With r2SCAN+rVV10, we obtain for single Ir atom on free-standing monolayer 1H-MoS2 with a V_MoS3 vacancy complex (one Mo and three neighbouring S, cut from the upper face) (adsorption geometry, approach from the underside) (remark: this method missed its lab check) a h above the central plane of the sheet of -0.39 Å.
With DFT-r2SCAN, we obtain for the extrinsic SF on (111) in CdSe (cadmium selenide) (F-43m, No. 216) (spacing between periodic images d = 57 Å) (remark: not checked against measurements; a shift away from the gap comes only from the repetition) a calculated band-gap shrinkage of -0.003 eV, a valence-band offset relative to the perfect crystal (positive when the edge is higher) of 0.005 eV and a conduction band offset relative to the perfect crystal (positive upward) of 0.007 eV.
Calculations on the reaction Ru(C6H6)(chd)* → Ru(C6H6)* + chd* on Ru(0001) precovered with 7.5 NH per nm² (1.59 nm² cell, chd: 1,3-cyclohexadiene) with RPBE//rev-vdW-DF2 (remark: the clean surface's value is doubtful; DFT didn't follow the whole path; it binds differently on the clean surface) yield a transition-state energy relative to that on the clean surface, both referenced to the gas phase of 1.21 eV.
Calculations on an O atom (bonded to 2 In, 1 Ga and 1 Zn at 1.88 to 2.41 Å) in non-crystalline InGaZnO4 (undefected host, quenched structure no. 6) with r2SCAN with semicore states (remark: such values missed their lab check; a learned potential made the glass) yield a ¹⁷O NMR quadrupolar coupling parameter C_Q of 3.39 MHz.
With rev-vdW-DF2, we obtain for the reaction MoO2Cl2* + Al* → MoO2Cl* + AlCl* on Mo(110) (remark: the barrier may be too low, as DFT didn't follow the whole path) a molybdenum-chlorine distance in the activated complex (bond being broken) of 3.08 Å, a forming Cl-Al bond distance at the TS of 3.02 Å, an absolute value of the transition-state imaginary frequency, frozen slab of 51 cm⁻¹, a net charge on the adsorbate at the saddle point (Bader partitioning) of -1.92 e and a ZPE correction to E_a,fwd of -0.01 eV.
With LC-ωPBE-D3(BJ)/SMD//B3LYP-D4, we obtain for the step [SiH2(OH)(BH3)]⁻ + CH3C(O)OOH → [SiH2(OH)(OBH3)]⁻ + CH3COOH in aqueous medium (undissociated solutes at 1 mol L⁻¹ in pure water, no explicit solvent molecules) (remark: checked against only a few measurements) a G(products) − G(reactants) at 25 °C of -473.3 kJ/mol.
With ωB97M-V//ωB97X-D3(BJ), we obtain for gaseous GeEt3Cl (name: chlorotriethylgermane) a cation energy change on optimisation from the neutral molecule's geometry of -0.82 eV.
With r2SCAN+rVV10, we obtain for a surface Si atom (bonded to 4 Si; 2.7 Å below the surface's top heavy atom; one of 9 alike) of Si(111) with a full monolayer of CH3 in on-top sites a Si-Si bond length (min) of 2.35 Å and a longest Si–Si bond length of 2.36 Å.